Computed values

Mg2Ga2S5, sheet, two layers, parallel, S over S; HSE06+D3; ionization energy 6.09 eV
GaSe (gallium monoselenide), sheet, parallel-stacked bilayer, Se on top of Se; rev-vdW-DF2; ionization energy 5.80 eV
GeP (germanium monophosphide), sheet, 2L, θ = 0°, P aligned over a deeper P atom; LDA; ionization energy 5.29 eV
PbAt2, sheet, two layers, parallel, At over a deeper At; HSE; ionization energy 6.27 eV
SrH2S2, sheet, two layers, turned 180°, H over S; r2SCAN+D3(BJ); ionization energy 5.47 eV
SiP (silicon monophosphide), sheet, bilayer, 0° twist, P atop Si; HSEsol; ionization energy 6.00 eV
Po3Bi2, sheet, two layers, turned 180°, Po over a deeper Po; LDA (remark: doubtful); ionization energy 4.82 eV
CaClSTl, sheet, bilayer, 0° twist, Tl atop Ca; LAK (remark: doubtful); ionization energy 7.30 eV
CrSCl (chromium thiochloride), sheet, 180°-twisted bilayer, Cl-on-Cr stacking; rVV10 (remark: doubtful); ionization energy 6.44 eV
Sb2S2Te, sheet, two layers, turned 180°, S over S; HSE12s; ionization energy 6.12 eV
HISeZr, sheet; r2SCAN+D3(BJ) (remark: doubtful); ionization energy 4.74 eV
SSb2Se2, sheet, bilayer, 0° twist, Se atop S; MGGAC; ionization energy 5.46 eV
Bi2Pb2S5, sheet, 2L, θ = 0°, S aligned over a deeper S atom; TASK; ionization energy 6.35 eV
VSe2H, sheet, two layers, turned 180°, Se over Se; LDA; ionization energy 5.87 eV
InGaSSe2, sheet, two layers, turned 180°, Se over Ga; HSE06+D3(BJ) (remark: doubtful: the run may have ended in a false, metastable or unconverged electronic or spin state); ionization energy 3.89 eV
As2STe2, sheet, bilayer, 0° twist, Te atop S; HSE06+D3; ionization energy 5.07 eV
BSe (boron monoselenide), sheet, 180°-twisted bilayer, Se-on-Se stacking; rVV10; ionization energy 5.67 eV
NiO2 (nickel(IV) oxide), sheet; r2SCAN+D3(BJ); ionization energy 8.76 eV
At2Sn, sheet; LDA; ionization energy 5.55 eV
GaInSe2, sheet; HSE06+D3(BJ) (remark: doubtful); ionization energy 6.30 eV
HNbS2, sheet; LDA; ionization energy 6.86 eV
GaTeSiAs, sheet, two layers, parallel, Te over Si; BEEF-vdW (remark: doubtful); ionization energy 5.61 eV
Sc2Se3 (scandium sesquiselenide), sheet; mTASK; ionization energy 6.89 eV
SiS2 (silicon(IV) sulfide), sheet, parallel-stacked bilayer, S on top of S; HSE12s; ionization energy 7.08 eV